Calculated properties

Formula, Symmetry, System, Functional, Result
W₃Mo₅, P4/mmm, using the W₃Cr₅ cell parameters, PBEsol+DMFT, highest long-lived on-site d-electron moment in the paramagnetic (PM) phase 0.081 μB; maximum equal-time d-shell moment 1.701 μB; mass enhancement m*/m 1.049
InGeCrF6, P3, -, PBEsol+DMFT, highest long-lived on-site d-electron moment in the paramagnetic (PM) phase 2.959 μB; maximum equal-time d-shell moment 3.041 μB
β-Ti3Au, Pm-3n, -, PBEsol+DMFT, highest long-lived on-site d-electron moment in the paramagnetic (PM) phase 0.196 μB; maximum equal-time d-shell moment 1.665 μB; mass enhancement m*/m 1.230
MgRuGa, Pmmm, -, PBEsol+DMFT, highest long-lived on-site d-electron moment in the paramagnetic (PM) phase 0.169 μB; maximum equal-time d-shell moment 1.374 μB; mass enhancement m*/m 1.214